DFT results

## GeSeTe, 2D sheet, ε_biax = -1% in plane
SOGGA results
remark: doubtful
work function Φ: 4.9 eV

## CuCPS in R3m, R3m order with 55% unlike pairs
GGA-PBEsol results
volume: 20 Å³/atom